{"formula": "TiFe2P2", "sg": "P-3m1", "xc": "DFT-r2SCAN", "C11 [GPa]": 198, "C12 [GPa]": 82.6, "C13 [GPa]": 75.0, "C33 [GPa]": 223, "C44 [GPa]": 83.0, "C14 [GPa]": 21.2}